Calculated properties

Task: estimate the result of a mean-field microkinetic model on r2SCAN+rVV10//rev-vdW-DF2 (worse than guessing on published processes) for thermally activated ALD of Ir on the (111) face of iridium by dosing (EtCp)Ir(1,3-CHD) and then N2H4 (doses: 10 Pa for 2 s then 100 Pa for 10 s, with 5 s purges, chd: 1,3-cyclohexadiene) (remark: this model missed its lab check; the model has no sink for the precursor's carbon, so any that stays limits growth; no growth of Ir; that may be false, as this functional puts deposition too far uphill).
Answer: net number of Ir atoms deposited per unit area per cycle at 300 °C 0.035 atoms/nm²